DFT results

LAK predicts that an Al_{Ga}^0 center in AlGaP2 (R3m) (28-site supercell, all Δμ = 0 relative to the elemental phases) (remark: doubtful: it includes the strain energy of another functional's geometry) has a defect formation energy of -0.36 eV.

PBE+D3(BJ) predicts that a v_{S}^0 center (next to 3 Sn) in HfS4Sn (P-3m1) (24-site supercell, all Δμ = 0 relative to the elemental phases) has a defect formation energy of 1.86 eV.

r2SCAN+D3(BJ)-ATM gives an O_{i}^0 center in Ba2IrO4 (I4/mmm) (35-site supercell, all Δμ = 0 relative to the elemental phases) a defect formation energy of 1.31 eV.

GGA-PBE predicts that a Li_{i}^0 center in GeSi11 (C2) (Si-rich environment, 36 atoms per supercell) has a defect formation energy of 0.31 eV.

DFT-LDA gives a v_{Al}^0 center in scandium orthoaluminate (R32) (40-site supercell, all Δμ = 0 relative to the elemental phases) (remark: doubtful: it includes the strain energy of another functional's geometry) a defect formation energy of 12.60 eV.

MACE-MPA-0 (machine-learned potential) predicts that a v_{Te}^0 center (site 3 of 5) in S3Te5W4 (P3m1) (48-site supercell, all Δμ = 0 relative to the elemental phases) (remark: doubtful: it includes the strain energy of another functional's geometry) has a defect formation energy of 1.61 eV.

r²SCAN gives a neutral O vacancy (next to 2 Hf and 1 Sn) in Hf2SnGeO8 (Immm) (36-atom cell, from the pure elements) a defect formation energy of 4.96 eV.

GGA-PBEsol predicts that a v_{Ga}^0 center (4-fold site) in Ga7Pd3 (Im-3m) (Ga-rich environment, 40 atoms per supercell) (remark: doubtful) has a defect formation energy of 1.68 eV.

PET-OMat-S (machine-learned potential) gives a v_{Te}^0 center (next to 2 Bi and 1 Sb) in a sheet of Bi2Sb2SeTe5 (20-site supercell, all Δμ = 0 relative to the elemental phases) a defect formation energy of 1.30 eV.

GGA-PBEsol predicts that a v_{S}^0 center in manganese monosulfide (R-3m) (Mn-rich environment, 28 atoms per supercell) has a defect formation energy of 1.99 eV.

MACE-MPA-0+D3(BJ) (machine-learned potential) gives an In_{Al}^0 center in AlGaIn2P4 (I-4) (32-site supercell, all Δμ = 0 relative to the elemental phases) a defect formation energy of 0.97 eV.

vdW-DF-cx gives a v_{F}^0 center in ReO3-type scandium trifluoride (Sc-rich environment, 32 atoms per supercell) (remark: doubtful: it includes the strain energy of another functional's geometry) a defect formation energy of 1.26 eV.